Calculated properties

Formula & Space group & Theory & Exfoliation energy [meV/Å²] & Electron affinity of a free layer [eV] \\
\hline
Nb2O2BrF5 & P-1 & rev-vdW-DF2 & 11.6 & 6.75 \\